DFT results

Q: What does r²SCAN+rVV10 give for C6H8Cu2Mo3N6O10 (space group P-1)?
A: The m_h at 7° to [001] is 28 m_e.

Task: estimate the r²SCAN+U result for MgTi2VO6 (space group R3).
Answer: effective mass of holes in the a–b plane 8.3 m_e